DFT results

low quartz (silicon(IV) oxide), defect pair of a potassium interstitial and carbon incorporated on the oxygen sublattice, in its lowest form at each charge
functional: DD-r2SCAN
remark: not checked against measurements
(0/-) acceptor level above the valence band: 6.07 eV
pressure coefficient of ε(0/-1) − EV: 1 meV/GPa
pressure coefficient of EC − ε(0/-1): 128 meV/GPa

baddeleyite-type hafnium(IV) oxide, rhodium incorporated on the hafnium sublattice, charge +2, spin 3/2, about C1 symmetry, nucleus: O with 3 Hf at 2.05 to 2.12 Å, 5.18 Å from the atom with the most spin
functional: HSE06
remark: a lower, rearranged state exists
isotropic hyperfine interaction with the oxygen-17 nucleus: -4.05 MHz
anisotropic ¹⁷O hyperfine coupling constant b (A∥ = a + 2b): -4.73 MHz
Voronoi atomic spin population ρ: 0.083 electrons
site-projected net spin of s character (PAW sphere): 0.002 electrons
integrated p spin density inside the atomic PAW sphere: 0.074 electrons